{"formula": "orthorhombic YNi2In", "sg": "Pmma, no. 51", "xc": "revTPSS", "volume per atom [Å^3/atom]": 17.2}
{"formula": "Hf2CoCuSn2", "sg": "P3m1", "case": "(01-12) surface, no spin", "xc": "r²SCAN", "surface formation energy [J/m²]": 1.71}
{"formula": "rock-salt lanthanum monosulfide", "sg": "Fm-3m, no. 225", "observed": "density 5660 kg/m³, cohesive energy 281.16 kcal/mol", "xc": "r2SCAN+rVV10", "density [g/cm^3]": 5.62, "cohesive energy (E_coh) [eV/atom]": 6.10, "Fermi-level density of states [per eV per atom]": 0.575}
{"formula": "Ca2NCl", "sg": "R-3m", "xc": "diffusion Monte Carlo on cohesion (with LDA's fixed nodes)", "E_coh (DMC) [eV/atom]": 4.25}